First-principles data

According to r²SCAN+rVV10, one H2O molecule on free-standing graphene with a six-atom hole (one ring) whose 6 rim atoms are replaced by O (at the transition state for passing through) has a harmonic wavenumber of the guest with the sheet held still (highest mode) of 3911 cm-1, a harmonic wavenumber of the guest with the sheet held still (2nd highest mode) of 3828 cm-1, a harmonic wavenumber of the guest with the sheet held still (3rd highest mode) of 1615 cm-1, a harmonic wavenumber of the guest with the sheet held still (4th highest mode) of 424 cm-1, a harmonic wavenumber of the guest with the sheet held still (5th highest mode) of 401 cm-1 and a harmonic wavenumber of the guest with the sheet held still (6th highest mode) of 312 cm-1.

At the r²SCAN+rVV10 level, one NH3 molecule on free-standing monolayer h-BN with a four-atom hole (one N and its three neighbours) whose 6 rim atoms are replaced by O (at the transition state for passing through) shows a harmonic wavenumber of the guest with the sheet held still (7th highest mode) of 472 cm-1, a harmonic wavenumber of the guest with the sheet held still (8th highest mode) of 460 cm-1, a harmonic wavenumber of the guest with the sheet held still (9th highest mode) of 409 cm-1, a harmonic wavenumber of the guest with the sheet held still (10th highest mode) of 327 cm-1, a harmonic wavenumber of the guest with the sheet held still (11th highest mode) of 317 cm-1 and an imaginary wavenumber along the path with the sheet held still of 165 cm-1.

At the r²SCAN+rVV10 level, one oxygen atom on defect-free free-standing single-layer hexagonal BN (at the transition state for passing through) (remark: bonds of the sheet break open) shows a harmonic wavenumber of the guest with the sheet held still (highest mode) of 1352 cm-1, a harmonic wavenumber of the guest with the sheet held still (2nd highest mode) of 308 cm-1 and a harmonic wavenumber of the guest with the sheet held still (3rd highest mode, negative if imaginary) of -391 cm-1.

According to r²SCAN+rVV10, one bromine atom on defect-free free-standing single-layer hexagonal BN (at the transition state for passing through) (remark: bonds of the sheet break open) has a harmonic wavenumber of the guest with the sheet held still (highest mode) of 313 cm-1 and a harmonic wavenumber of the guest with the sheet held still (2nd highest mode) of 176 cm-1.

At the r²SCAN+rVV10 level, a single Br atom on freestanding graphene with a pore formed by removing one C₆ ring and replacing the 6 edge atoms with O (at the transition state for passing through) (remark: within the noise) shows a harmonic wavenumber of the guest with the sheet held still (3rd highest mode, negative if imaginary) of -65 cm-1.

According to r²SCAN+rVV10, one Ne atom on free-standing graphene with a ten-atom hole (two fused rings) whose 8 rim atoms each carry one H (at the transition state for passing through) has a harmonic wavenumber of the guest with the sheet held still (highest mode) of 117 cm-1.

According to r²SCAN+rVV10, one He atom on free-standing monolayer h-BN with a single B vacancy (at the transition state for passing through) has a harmonic wavenumber of the guest with the sheet held still (highest mode) of 696 cm-1, a harmonic wavenumber of the guest with the sheet held still (2nd highest mode) of 583 cm-1 and an imaginary wavenumber along the path with the sheet held still of 298 cm-1.